[DD-r²SCAN] wurtzite GaN (space group P63mc), interstitial F next to interstitial H, net spin 0 μB at charge +2 and 1 μB at charge +1 (remark: the same atoms are lower as another defect; it has rearranged away from the named sites; one vibration describes it poorly; from an extrapolated curve; such barriers missed their lab check, and real ones can be far lower): height of the crossing point above the initial-state minimum in the configuration coordinate diagram, electron capture at q = +2 = 0.52 eV, nonradiative electron capture barrier in the Marcus approximation, charge state +2 before capture = 0.12 eV, non-radiative hole-capture barrier by Marcus theory, starting from charge state +1 = 0.30 eV
[HISS] monoclinic hafnium oxide, nearest-neighbor Ca(Hf)–H(i) pair, net spin 1 μB at charge 0 and 0 μB at charge -1 (remark: one charge is never the lowest (negative U); such barriers missed their lab check, and real ones can be far lower): height of the crossing point above the initial-state minimum in the configuration coordinate diagram, electron capture at q = 0 = 2.20 eV
[r2SCAN] wurtzite zinc oxide (space group P63mc), As(O), net spin 1 μB at charge +4 and 0 μB at charge +3 (remark: it has rearranged away from the named sites; one charge is never the lowest (negative U); the same atoms are lower as another defect; an unsure charge correction; one charge would lose its carrier to a band; from an extrapolated curve; such barriers missed their lab check, and real ones can be far lower): height of the crossing point above the initial-state minimum in the configuration coordinate diagram, electron capture at q = +4 = 0.16 eV, nonradiative electron capture barrier in the Marcus approximation, charge state +4 before capture = 0.21 eV, non-radiative hole-capture barrier by Marcus theory, starting from charge state +3 = 0.41 eV
[HISS] w-aluminum nitride, Tc(Al), net spin 2 μB at charge +2 and 1 μB at charge +1 (remark: such barriers missed their lab check, and real ones can be far lower): ΔE_b for hole capture, q = +1 (classical, from potential energy curves along the configuration coordinate) = 0.72 eV, non-radiative hole-capture barrier by Marcus theory, starting from charge state +1 = 0.62 eV
[DD-r²SCAN] α-quartz germanium dioxide, P(Ge), net spin 1 μB at charge 0 and 0 μB at charge -1 (remark: one charge is never the lowest (negative U); such barriers missed their lab check, and real ones can be far lower): height of the crossing point above the initial-state minimum in the configuration coordinate diagram, electron capture at q = 0 = 0.12 eV, nonradiative electron capture barrier in the Marcus approximation, charge state 0 before capture = 0.11 eV
[HSE06] C (space group Fd-3m), S on C's site next to a vacancy of C, net spin 1 μB at charge -1 and 0 μB at charge -2 (remark: such barriers missed their lab check, and real ones can be far lower): height of the crossing point above the initial-state minimum in the configuration coordinate diagram, electron capture at q = -1 = 0.38 eV, nonradiative electron capture barrier in the Marcus approximation, charge state -1 before capture = 0.35 eV
[HISS] hexagonal lanthanum oxide, vanadium-for-La substitution, net spin 1 μB at charge +1 and 2 μB at charge 0 (remark: the host also self-traps holes; from an extrapolated curve; such barriers missed their lab check, and real ones can be far lower): ΔE_b for hole capture, q = 0 (classical, from potential energy curves along the configuration coordinate) = 0.44 eV
[HISS] B1 magnesium oxide, Hf(Mg), net spin 1 μB at charge +1 and 2 μB at charge 0 (remark: the carrier changes its orbital on the way; from an extrapolated curve; such barriers missed their lab check, and real ones can be far lower): height of the crossing point above the initial-state minimum in the configuration coordinate diagram, electron capture at q = +1 = 0.07 eV, nonradiative electron capture barrier in the Marcus approximation, charge state +1 before capture = 0.07 eV
[DD-r²SCAN] monoclinic zirconia (space group P21/c), vanadium-for-Zr substitution, net spin 1 μB at charge 0 and 2 μB at charge -1 (remark: the carrier changes its orbital on the way; from an extrapolated curve; such barriers missed their lab check, and real ones can be far lower): height of the crossing point above the initial-state minimum in the configuration coordinate diagram, electron capture at q = 0 = 0.86 eV
[HISS] diamond cubic silicon (space group Fd-3m), nearest-neighbor As(Si)–As(Si) pair, net spin 0 μB at charge +2 and 1 μB at charge +1 (remark: the pair isn't bound at some charges; from an extrapolated curve; such barriers missed their lab check, and real ones can be far lower): height of the crossing point above the initial-state minimum in the configuration coordinate diagram, electron capture at q = +2 = 0.49 eV
[r2SCAN] bixbyite yttrium oxide, Sn(Y), on the Y site with 6 O neighbours at a mean 2.28 Å, net spin 0 μB at charge +1 and 1 μB at charge 0 (remark: one charge is never the lowest (negative U); the host also self-traps holes; such barriers missed their lab check, and real ones can be far lower): ΔE_b for hole capture, q = 0 (classical, from potential energy curves along the configuration coordinate) = 0.94 eV
[HISS] cassiterite (tin dioxide), Hg(Sn), net spin 2 μB at charge 0 and 1 μB at charge -1 (remark: from an extrapolated curve; such barriers missed their lab check, and real ones can be far lower): height of the crossing point above the initial-state minimum in the configuration coordinate diagram, electron capture at q = 0 = 0.47 eV
[HSE06] zinc-blende GaAs (space group F-43m), Te on As's site next to a vacancy of As, net spin 0 μB at charge +2 and 1 μB at charge +1 (remark: one charge is never the lowest (negative U); one vibration describes it poorly; such barriers missed their lab check, and real ones can be far lower): ΔE_b for hole capture, q = +1 (classical, from potential energy curves along the configuration coordinate) = 0.05 eV, non-radiative hole-capture barrier by Marcus theory, starting from charge state +1 = 0.02 eV
[HISS] 4H-silicon carbide (space group P63mc), nearest-neighbor Sc(Si)–Sc(Si) pair, on the quasi-cubic site of Si and the quasi-cubic site of Si, net spin 0 μB at charge 0 and 1 μB at charge -1, in a metastable form at charge -1 (remark: the spin is unsure; may be a broken-symmetry spin state; from an extrapolated curve; such barriers missed their lab check, and real ones can be far lower): ΔE_b for hole capture, q = -1 (classical, from potential energy curves along the configuration coordinate) = 0.05 eV
[DD-r²SCAN] cubic boron arsenide (space group F-43m), Mn(B), net spin 4 μB at charge 0 and 5 μB at charge -1 (remark: from an extrapolated curve; such barriers missed their lab check, and real ones can be far lower): ΔE_b for hole capture, q = -1 (classical, from potential energy curves along the configuration coordinate) = 0.70 eV
[HSE06] HZO (HfZrO4) (space group Pc), nearest-neighbor Ta(Hf)–H(i) pair, net spin 0 μB at charge -2 and 1 μB at charge -3 (remark: such barriers missed their lab check, and real ones can be far lower): height of the crossing point above the initial-state minimum in the configuration coordinate diagram, electron capture at q = -2 = 0.02 eV, nonradiative electron capture barrier in the Marcus approximation, charge state -2 before capture = 0.03 eV